Calculated properties

According to ωB97X-D3(BJ), gaseous ZnCl(StBu) (name: (tert-butanethiolato)chlorozinc) has a Zn–Cl interatomic distance of 2.100 angstrom, a Zn–S interatomic distance of 2.143 angstrom and an angle between the Zn–Cl and Zn–S bonds of 179 degrees.